Calculated properties

Calculations on Al₂CuFe (space group Fm-3m) with r2SCAN with spin–orbit coupling yield a magnetic anisotropy energy density of 0.54 MJ/m³ and a magnetic anisotropy energy (MAE) of 0.17 meV per magnetic atom.
With r2SCAN with spin–orbit coupling, we obtain for Fe₅Y₂B₄ (space group Fmmm) a magnetic anisotropy energy density of 0.61 MJ/m³, a magnetic anisotropy energy (MAE) of 0.099 meV per magnetic atom, an anisotropy field of 3.4 T, a magnetic hardness parameter of 1.95 and an upper bound on (BH)_max of 40 kJ/m³.
With r2SCAN with spin–orbit coupling, we obtain for In₂PtCo₂Sc₅ (space group P4/mbm) a magnetic anisotropy energy density of -4.17 MJ/m³ and a magnetic anisotropy energy (MAE) of -2.5 meV per magnetic atom.
With r2SCAN with spin–orbit coupling, we obtain for CaV(CO3)2 (space group R-3) a magnetic anisotropy energy density of -0.034 MJ/m³ and a magnetic anisotropy energy (MAE) of -0.024 meV per magnetic atom.